First-principles data

| Crystal | Space group | Case | Theory | Remark | Result | measured |
|---|---|---|---|---|---|---|
| rhombohedral IrCo | #166 | - | DFT-PBE | not the ground state | magnetic moment per atom 0.86 Bohr magnetons per atom | - |
| SnSi4CGe4 | R3m | at 3 GPa | DFT-PBE | doubtful | mean density of states in a window of roughly ±0.2 eV centred on E<sub>F</sub> 0.074 states/eV per atom | - |
| monoclinic tetrabromosilane | #14 | [001] axis strained by +1.5%, remaining dimensions unchanged | r2SCAN+D3(BJ) | - | computed band gap 4.67 eV | - |
| monoclinic C<sub>5</sub>Si<sub>7</sub> | #8 | - | RPBE | doubtful: it includes the strain energy of another functional's geometry | E<sub>f</sub> 0.31 eV/atom | - |
| ordered Hf<sub>0.75</sub>Ti<sub>0.25</sub>S<sub>0.25</sub>Se<sub>1.75</sub> | - | 2D slab | DFT-PBEsol | - | mean NN distance 2.578 Å; thickness excluding van der Waals radii 3.256 Å; lattice parameter along the a axis 3.645 Å; lattice constant b 12.61 Å; ⟨d<sub>NN</sub>⟩ (Ti site, 6-fold coordination) 2.544 Å | - |
| cubic platinum monosilicide | #198 | - | LAK | - | mean density of states in a window of roughly ±0.2 eV centred on E<sub>F</sub> 0.175 states/eV per atom | - |
| monoclinic Ti<sub>2</sub>SnO<sub>6</sub> | #5 | +2% equibiaxial strain in (001), other strain components zero | DFT (r2SCAN) | - | mean NN distance 1.825 Å; shortest center-to-vertex distance in the O coordination polyhedron 1.807 Å; distance from oxygen to the furthest atom in its first coordination sphere 1.943 Å | - |
| tetragonal ordered Ge<sub>0.5</sub>Si<sub>0.5</sub>C | #115 | -2.25% equibiaxial strain in (001), other strain components zero | PBE+D3 | - | hole conductivity effective mass (directional harmonic mean) 0.432 mₑ | - |
| trigonal In<sub>2</sub>GaSb<sub>3</sub> | #156 | biaxial ε<sub>∥</sub> = +2%, (0001) plane | DFT (LDA) | - | strain energy 7.752 meV per atom; average in-plane stress (σ<sub>xx</sub> + σ<sub>yy</sub>)/2 (tensile > 0) 1.870 GPa | - |
| hexagonal LiBaP | #187 | lattice fixed to that of LiBaAs | DFT-PBEsol | - | computed min. direct gap 0.605 eV | - |
| Mg3SeTe2 | Imm2 | - | DFT (r2SCAN) | - | effective mass of electrons 0.21 mₑ | - |
| orthorhombic ordered Pb<sub>2</sub>Si<sub>0.5</sub>Ge<sub>2.5</sub> | #44 | - | LAK | - | mean density of states in a window of roughly ±0.2 eV centred on E<sub>F</sub> 0.129 states/eV per atom | - |
| orthorhombic ordered GaP<sub>0.25</sub>As<sub>0.5</sub>Sb<sub>0.25</sub> | #38 | - | PBE+D3(BJ) | - | cell volume per atom 23.6 Å3/atom | - |
| Ga6P5As | P3m1 | +2% biaxial strain in the (0001) plane | revPBE | - | cell volume per atom 22.9 Å3/atom | - |
| rhombohedral FePt<sub>3</sub>Si<sub>4</sub> | #146 | - | DFT-PBEsol | - | E<sub>f</sub> -0.49 eV/atom | - |
| tetragonal PbSn<sub>4</sub>S<sub>5</sub> | #139 | - | DFT-PBEsol | - | stiffness matrix element C44 17.13 GPa; Hill-averaged Poisson ratio 0.279; longitudinal sound velocity v<sub>l</sub> (polycrystalline) 4.221 km/s; polycrystalline shear wave velocity 2.338 km/s; Debye temperature Θ<sub>D</sub> from the average sound velocity 268.7 K | - |
| monoclinic SbP<sub>4</sub>TaO<sub>10</sub> | #7 | - | MACE-MPA-0 (machine-learned potential) | - | bulk modulus K 44 GPa | - |
| orthorhombic PbGeO<sub>2</sub> | #36 | - | DFT (LDA) | - | effective mass of electrons 0.40 mₑ | - |
| rhombohedral ordered In<sub>0.5</sub>Al<sub>0.5</sub>P<sub>0.5</sub>As<sub>0.5</sub> | #160 | - | PET-OMat-S (machine-learned potential) | - | E<sub>f</sub> -0.37 eV/atom | - |
| orthorhombic lithium metatantalate | #63 | - | DFT-PBEsol | - | density ρ 5.623 g/cm^3; mean NN distance 1.901 Å; lattice parameter along the a axis 6.591 Å; lattice constant b 7.509 Å; lattice constant c 5.630 Å; closest interatomic contact involving tantalum 1.795 Å | LiTaO3 (R3c): density = 7450 kg/m³, or 7.45 g/cm³ (single crystal, trigonal 3m) |
| hexagonal germanium oxide | - | - | MACE-MPA-0 (machine-learned potential) | - | softest optical mode frequency at q = 0 (negative if unstable) 103.6 cm⁻¹ | - |
| GeSiO4 | Cmmm | - | DFT-PBE | - | effective mass of electrons 0.32 mₑ | - |
| orthorhombic In<sub>7</sub>NP<sub>6</sub> | #44 | +2.4% [010]/[001] shear strain | DFT-PBEsol | - | strain energy 1.891 meV per atom; tangential stress 1.063 GPa | - |
| orthorhombic strontium zirconium oxide | #74 | -2.4% equibiaxial strain in (001), other strain components zero | HSE06@PBE | - | computed min. direct gap 5.610 eV | - |